With optB86b-vdW, we obtain for a sheet of InSbSe3 (remark: doubtful) an ionization potential of 6.0 eV.
With GGA-PBEsol, we obtain for cubic PbTi2SnO6 (Fm-3m, #225) a theoretical band gap of 1.2 eV.
With GFN1-xTB (tight binding), we obtain for rhombohedral ordered CoGe0.25Si0.75 (R3, #146) (+3% biaxial strain in the (0001) plane) a volume of 12 Å³ per atom.
Calculations on trigonal SnHfS4 (P-3m1, #164) with r²SCAN+rVV10 yield a volume of 23 Å³ per atom.